Calculated properties

At the rev-vdW-DF2//r2SCAN+rVV10 level, the reaction Mo(NtBu)2(NMe2)2 → Mo(NtBu)(NMe2)2* + NtBu* (Mo(NtBu)2(NMe2)2 = bis(tert-butylimido)bis(dimethylamido)molybdenum) at a full inhibitor layer of butylphosphonic acid (bound by BuPO3H2 → PC4H10O3* + ½ H2; 5.4 per nm²) on bare tungsten(110) (surface cell area 1.48 nm²) (remark: not checked against measurements; a structure isn't fully relaxed; a surface atom is drawn up, over an unknown barrier; its electronic state is in doubt; the inhibitors move aside, over an unknown barrier; the top may be a constrained point on the way into the layer) shows an ETS relative to the separated reactants of 10.71 eV and a shift of the transition-state energy by the inhibitor, inhibited less uninhibited surface, each at its best site of 15.16 eV.

At the rev-vdW-DF2//r2SCAN+rVV10 level, the reaction [C5H7O2]* + Mo(C6H6)2 → [C5H7O2]Mo(C6H6)* + C6H6 at a full inhibitor layer of acetylacetone (enol) (bound by Hacac + NH2* → C5H7O2* + NH3; 3.4 per nm²), less one molecule per cell, on a-Si3N4 with 4.3 NH2/nm² and 4.3 NH/nm² (surface cell area 1.16 nm²) (remark: not checked against measurements; a structure isn't fully relaxed; from a constrained structure, not a true saddle; its edge-sharing tetrahedra may be unusually reactive; one patch of a glass that a learned potential made; the slab has a lower form) shows an ETS relative to the separated reactants of 0.64 eV.

According to r2SCAN on r2SCAN+rVV10 geometries, the reaction Si-O + H2 → Si-H + H-O of one molecule with one Si-O bond in amorphous SiO2 (at one 1.62 Å bond picked as typical, with the attacked Si bonded to 4 O, and the leaving O to 2 Si at an angle of 139° to the bond) (remark: barely checked against measurements; a learned potential made the glass; probably about 0.2 eV too low, to judge by coupled cluster on molecules; the highest of 2 saddles) has an ETS (vs. free gas + empty glass) of 2.83 eV and an energy barrier relative to the most stable pre-reaction complex at the bond of 2.78 eV.

According to rev-vdW-DF2//r2SCAN+rVV10, the reaction HfCp(NMe2)3 → Hf(C5H5)(NMe2)2* + NMe2* (HfCp(NMe2)3 = (cyclopentadienyl)tris(dimethylamido)hafnium) at a full inhibitor layer of CF3COOH (bound by CF3COOH → C2O2F3* + ½ H2; 6.3 per nm²) on bare Ru(0001) (1.57 nm² cell) (remark: not checked against measurements; a surface atom is drawn up, over an unknown barrier; its electronic state is in doubt; the top may be a constrained point on the way into the layer) has an ETS relative to the separated reactants of 6.06 eV and a shift of the transition-state energy by the inhibitor, inhibited less uninhibited surface, each at its best site of 7.84 eV.

According to optB88-vdW//r2SCAN+rVV10, the reaction InMe3 → InMe2* + Me* (InMe3 = trimethylindium) at a full inhibitor layer of (dimethylamino)trimethylsilane (bound by SiMe3(NMe2) → SiC5H14N* + ½ H2; 2.0 per nm²) on bare molybdenum(110) (surface cell area 1.54 nm²) (remark: not checked against measurements; the inhibitors move aside, over an unknown barrier; the top may be a constrained point on the way into the layer) has an ETS relative to the separated reactants of 0.35 eV.

According to optB88-vdW//r2SCAN+rVV10, the reaction [C6H6N]* + Ru(tmm)(CO)3 → [C6H6N]Ru(tmm)(CO)2* + CO (Ru(tmm)(CO)3 = tricarbonyl(trimethylenemethane)ruthenium) at a full inhibitor layer of aniline (bound by aniline → C6H6N* + ½ H2; 4.5 per nm²) on clean TiN (100) facet (surface cell area 1.78 nm²) (remark: not checked against measurements; from a constrained structure, not a true saddle) has an ETS relative to the separated reactants of 5.27 eV.

According to r2SCAN+rVV10, the reaction O-H* + AlMe2(OiPr) → O-AlMe2* + iPrOH (AlMe2(OiPr) = isopropoxodimethylaluminium) at a full inhibitor layer of bis(dimethylamino)dimethylsilane (bound by SiMe2(NMe2)2 + H* → SiC4H12N* + C2H7N; 1.8 per nm²) on amorphous Al2O3 with 7.2 OH per nm² (1.11 nm² cell) (remark: not checked against measurements; one patch of a glass that a learned potential made; the slab has a lower form) has an ETS relative to the separated reactants of -0.54 eV, an Ea from the adsorbed state of 1.42 eV, a shift of the transition-state energy by the inhibitor, inhibited less uninhibited surface, each at its best site of 1.88 eV, a reaction energy before product desorption, relative to the separated reactants of -1.06 eV and an overall reaction energy, separated reactants to separated products of -0.63 eV.

At the rev-vdW-DF2//r2SCAN+rVV10 level, the reaction HfCp(NMe2)3 → C11H22HfN3* + H* (by C-H scission; HfCp(NMe2)3 = (cyclopentadienyl)tris(dimethylamido)hafnium) at a full inhibitor layer of trichloro(propyl)silane (bound by Si(nPr)Cl3 → SiC3H7Cl2* + Cl*; 2.0 per nm²) on bare copper(111) (surface cell area 1.48 nm²) (remark: not checked against measurements; the inhibitors move aside, over an unknown barrier) shows an ETS relative to the separated reactants of 0.12 eV, an Ea from the adsorbed state of 0.87 eV and a shift of the transition-state energy by the inhibitor, inhibited less uninhibited surface, each at its best site of 0.47 eV.

At the r2SCAN+rVV10 level, the reaction Si-CH3 + CH3OH → Si-OCH3 + CH4 of one molecule with one Si-CH3 bond in a-SiCN:H (39 at.% H, Si36N22C28H54) (lowest among the bonds of this kind examined) (remark: barely checked against measurements; the glass is a bond-switching model; probably about 0.2 eV too low, to judge by coupled cluster on molecules) shows an ETS (vs. free gas + empty glass) of 1.21 eV.

According to rev-vdW-DF2//r2SCAN+rVV10, the reaction O-H* + Hf(MeCp)2Me2 → O-Hf(MeCp)Me2* + MeCpH (Hf(MeCp)2Me2 = dimethylbis(methylcyclopentadienyl)hafnium) at a full inhibitor layer of aniline (bound by aniline + OH* → C6H6N* + H2O; 4.2 per nm²) on amorphous HfO2 with 6.7 OH/nm² (surface cell area 1.19 nm²) (remark: not checked against measurements; from a constrained structure, not a true saddle; one patch of a glass that a learned potential made) has an ETS relative to the separated reactants of 5.99 eV and a shift of the transition-state energy by the inhibitor, inhibited less uninhibited surface, each at its best site of 5.86 eV.

According to r2SCAN+rVV10, the reaction [C6H5N]H* + Hf(NMe2)4 → [C6H5N]Hf(NMe2)3* + HNMe2 (Hf(NMe2)4 = tetrakis(dimethylamido)hafnium) at a full inhibitor layer of aniline (bound by aniline + OH* → C6H6N* + H2O; 2.3 per nm²), less one molecule per cell, on hydroxylated m-ZrO2(-111) surface (4.5 bridging OH/nm²) (surface cell area 1.33 nm²) (remark: not checked against measurements; the top may be a constrained point on the way into the layer) has an ETS relative to the separated reactants of -0.98 eV.

According to PBE0-D3(BJ) on r2SCAN+rVV10 geometries, the reaction Si-O + H2O → Si-OH + H-O of one molecule with one Si-O bond in amorphous SiOCN network in which 11% of the atoms are hydrogen (simulation cell Si40O40N18C10H14) (single site chosen for a low-energy transition state: bond length 1.65 Å, Si under attack with 2 O and 2 N neighbors, departing O with 2 Si neighbors and a bond angle of 134°) (remark: barely checked against measurements; the glass is a bond-switching model; probably about 0.2 eV too low, to judge by coupled cluster on molecules) has an ETS (vs. free gas + empty glass) of 0.32 eV and an energy barrier relative to the most stable pre-reaction complex at the bond of 0.92 eV.

According to r2SCAN+rVV10, the reaction [C4H9O3P]H* + MoCl5 → [C4H9O3P]MoCl4* + HCl at a full inhibitor layer of butylphosphonic acid (bound by BuPO3H2 + OH* → PC4H10O3* + H2O; 3.4 per nm²), less one molecule per cell, on amorphous TiO2 with 4.1 OH/nm² (surface cell area 1.46 nm²) (remark: not checked against measurements; from a constrained structure, not a true saddle; one patch of a glass that a learned potential made; the products lie above the transition state; the reference layer relaxed to a lower form) has an ETS relative to the separated reactants of -0.60 eV.

According to rev-vdW-DF2 on r2SCAN+rVV10 geometries, the reaction P=O + H2O → P(OH)-OH of one molecule with one P=O bond in borophosphosilicate glass (BPSG) with 3 B and 2 P atoms per 14 Si atoms (Si28B6P4O75 cell) (at one 1.45 Å bond picked as typical, with the attacked P bonded to O at 1.45, O at 1.57, O at 1.57 and O at 1.58 Å, and the double bond's O to P at 1.45 Å, the 1st of 2 such) (remark: barely checked against measurements; the glass is a bond-switching model; probably about 0.2 eV too low, to judge by coupled cluster on molecules) has an ETS (vs. free gas + empty glass) of 0.85 eV.

At the rev-vdW-DF2//r2SCAN+rVV10 level, the reaction MoCl5 → MoCl4* + Cl* at a full inhibitor layer of butanethiol (bound by BuSH + OH* → C4H9S* + H2O; 4.1 per nm²) on native oxide of tungsten, modeled as amorphous WO3 with 4.1 OH per nm² (surface cell area 1.46 nm²) (remark: not checked against measurements; from a constrained structure, not a true saddle; one patch of a glass that a learned potential made) shows an ETS relative to the separated reactants of -0.63 eV and a shift of the transition-state energy by the inhibitor, inhibited less uninhibited surface, each at its best site of -0.08 eV.